{"formula": "Ga3Al4P6As", "sg": "R3m", "case": "neutral Al vacancy (site 4 of 4), 42-atom cell", "xc": "optPBE-vdW", "remark": "doubtful: the moment doesn't fit the electron count, so bands are partly filled on this k-mesh", "net spin moment of the cell [μB]": 1.787, "largest spin moment on one atom [μB]": 0.239}
{"formula": "Sr3Sc2O5Te", "sg": "P4/mmm", "case": "P substituting for O (4-fold site), 10% P", "xc": "MGGAC", "net spin moment of the cell [μB]": 1.006, "largest spin moment on one atom [μB]": 0.331}
{"formula": "Mo2Se2Te4Ti", "sg": "P3m1", "case": "Bi-for-Te substitution (site 2 of 4), 1 in 16", "xc": "SCAN+rVV10", "remark": "doubtful: the cell isn't fully relaxed", "net spin moment of the cell [μB]": 1.034, "largest spin moment on one atom [μB]": 0.147}
{"formula": "AgBaF5", "sg": "P-1", "case": "neutral missing F atom (site 3 of 5), 28-atom cell", "xc": "DFT-PBEsol", "net spin moment of the cell [μB]": 1}
{"formula": "La2O6VZn", "sg": "R-3", "case": "In-for-Zn substitution, 1 in 4", "xc": "Hartree-Fock", "net spin moment of the cell [μB]": 5, "largest spin moment on one atom [μB]": 1.350}
{"formula": "As4In6NP", "sg": "Pm", "case": "neutral missing In atom (site 1 of 6), 24-atom cell", "xc": "DFT (LDA)", "remark": "doubtful", "net spin moment of the cell [μB]": 0.000, "largest spin moment on one atom [μB]": 0.000}
{"formula": "Na2PbI4", "sg": "Cmmm", "case": "Ga substituting for Pb, 1 in 4", "xc": "r2SCAN+rVV10", "net spin moment of the cell [μB]": 1, "largest spin moment on one atom [μB]": 0.342}
{"formula": "LaAgMo2O8 (silver lanthanum double molybdate)", "sg": "I-4", "case": "Zn-for-Ag substitution, 1 in 4", "xc": "DFT-r2SCAN", "remark": "doubtful: the moment doesn't fit the electron count, so bands are partly filled on this k-mesh", "net spin moment of the cell [μB]": 0.557, "largest spin moment on one atom [μB]": 0.104}
{"formula": "double perovskite Ba2CoO6Re", "case": "Nb-for-Re substitution, 1 in 4", "xc": "DFT-r2SCAN", "remark": "not the ground state", "net spin moment of the cell [μB]": 10, "largest spin moment on one atom [μB]": 2.592}
{"formula": "Al2In3N8Sc3", "sg": "P3m1", "case": "Zn-for-Al substitution (site 2 of 2), 1 in 4", "xc": "r2SCAN+rVV10", "net spin moment of the cell [μB]": 1, "largest spin moment on one atom [μB]": 0.222}
{"formula": "IrCoPbO6", "sg": "P312", "case": "neutral O vacancy, 27-atom cell", "xc": "r2SCAN+rVV10", "remark": "doubtful: the cells may be in different spin or electronic states, so their differences needn't come from the stated change", "net spin moment of the cell [μB]": 2.456}
{"formula": "BeO (beryllium monoxide)", "sg": "F-43m", "case": "Cl-for-O substitution, 1 in 27", "xc": "DFT (LDA)", "remark": "doubtful", "net spin moment of the cell [μB]": 0.332, "largest spin moment on one atom [μB]": 0.007}
{"formula": "Cd4S5Te3Zn4", "sg": "P3m1", "case": "neutral missing Zn atom (next to 3 S and 1 Te), 48-atom cell", "xc": "vdW-DF2", "remark": "doubtful: the moment doesn't fit the electron count, so bands are partly filled on this k-mesh", "net spin moment of the cell [μB]": 1.109, "largest spin moment on one atom [μB]": 0.125}
{"formula": "GaIn5S3Se3", "sg": "P3m1", "case": "Si-for-Ga substitution, 1 in 4", "xc": "r2SCAN+rVV10", "remark": "doubtful: the moment doesn't fit the electron count, so bands are partly filled on this k-mesh", "net spin moment of the cell [μB]": 0.777, "largest spin moment on one atom [μB]": 0.102}
{"formula": "Ga3In5Se6Te2", "sg": "P3m1", "case": "neutral In-on-Se antisite defect (site 5 of 6), 48-atom cell", "xc": "r2SCAN+D3(BJ)-ATM", "remark": "doubtful: the moment doesn't fit the electron count, so bands are partly filled on this k-mesh", "net spin moment of the cell [μB]": 0.763, "largest spin moment on one atom [μB]": 0.094}
{"formula": "AsGaIn5P5", "sg": "Pmm2", "case": "neutral missing P atom (site 4 of 5), 24-atom cell", "xc": "TASK", "remark": "doubtful: the moment doesn't fit the electron count, so bands are partly filled on this k-mesh", "net spin moment of the cell [μB]": 0.872, "largest spin moment on one atom [μB]": 0.126}